DFT results

Formula & Case & Method & Remark & Transition-state energy (relative to the separated reactants) [eV] & Activation barrier (from the adsorbed state) [eV] \\
\hline
OH-terminated amorphous SiO$_{2}$ (4.1 OH nm⁻²) & reaction O-H* + Ru(EtCp)2 → O-Ru(EtCp)* + EtCpH (Ru(EtCp)2 = bis(ethylcyclopentadienyl)ruthenium) at a full inhibitor layer of butyl(dimethylamino)dimethylsilane (bound by SiMe2(nBu)(NMe2) + H* → SiC6H15* + C2H7N; 2.1 per nm²), 1.45 nm² surface unit cell & r2SCAN+rVV10 & not checked against measurements; an unconfirmed saddle; one patch of a glass that a learned potential made; the slab has a lower form & 1.85 & 2.58 \\